DFT results

NiAgAl2 (R-3m), (11-20) surface, 8.4 Å film; DFT-PBE; N(E) within ~0.2 eV of E_F 0.520 states/eV per atom
trigonal Hf₃W₃Al₂C₄ (P3m1), Zr_Hf defect (site 2 of 3), 1 of 12 replaced; DFT-PBEsol (remark: doubtful: the cells may differ in a second way, such as a distortion that only some of them made, so their differences needn't come from the stated change); N(E) within ~0.4 eV of E_F 0.369 states/eV per atom
trigonal In₃GaSe₃S (P3m1), Sb_Se defect (site 2 of 3), -1.5% biaxial strain in the (0001) plane (indexed on the ordered cell), 16.7% Sb doping; HSEsol (remark: doubtful); net spin magnetization integrated over the cell 0.000 μ_B; largest single-site spin moment (m_max) 0.000 μ_B
rhombohedral CrFeO₃ (R3̄), neutral v_Cr defect, calculated in a cell of 40 atoms; DFT-r2SCAN; mean outward relaxation of the nearest neighbours around the defect 0.166 Å; maximum displacement of a host atom from its unrelaxed position 0.212 Å
(101)-oriented tetragonal PdPb₂ surface (I4/mcm), thickness t = 9.1 Å; DFT-PBE; nearest-neighbor distance averaged over all atoms 2.881 Å; separation of the film's two opposite outermost atomic planes 7.366 Å; minimum atomic pair distance r_min 2.788 Å
(010)-oriented orthorhombic MgZnO₂ surface (Pmc2₁), thickness t = 5.6 Å; optB88-vdW (remark: doubtful: it includes the strain energy of another functional's geometry); surface energy 1.59 J/m2
trigonal Si₃C₂Ge (P3m1); DFT-PBEsol (remark: without LO-TO splitting); ω_max(Γ) 879 cm^-1
orthorhombic BP (Fmm2), 2D sheet, 1-layer-thick film; r2SCAN+rVV10; E_vac − E_VBM 5.28 eV
(110)-oriented tetragonal HgMgS₂ surface (P4/mmm), thickness t = 10.7 Å; DFT-PBEsol; electron work function 4.94 eV
rhombohedral ZnZrI₆ (R3); PBE+D3(BJ); cell length a 7.076 Å; lattice parameter c 20.08 Å
tetragonal Ag₃Al₄ (I4/mmm), Cu_Ag defect (next to 12 Ag), 1 of 15 replaced; DFT-r2SCAN; N(E) within ~0.4 eV of E_F 0.286 states/eV per atom
(111)-oriented L12 ScIn₃ surface, thickness t = 12.9 Å; DFT-PBEsol; electron work function 4.12 eV
Al2Ru (Fm-3m), (110) surface, 4.1 Å film; optB88-vdW; electron work function 4.51 eV
orthorhombic FeNiB₂ (Amm2), neutral v_Fe defect, 24-atom cell, μ_i = μ_i(pure element); PET-OMat-S (machine-learned potential); energy of formation 1.67 eV
(110)-oriented L21 NbRu₂Al surface, thickness t = 4.3 Å; DFT (LDA); N(E) within ~0.2 eV of E_F 0.815 states/eV per atom
wurtzite BAs (P63mc), Sn substituting for As, under -2% of biaxial strain in the (0001) plane, 1 in 18; DFT-PBE; cell length a 3.321 Å; lattice parameter c 5.671 Å; average of the 4 shortest interatomic distances from the doping site 2.202 Å; ΔV_atom/V_atom 0.844 %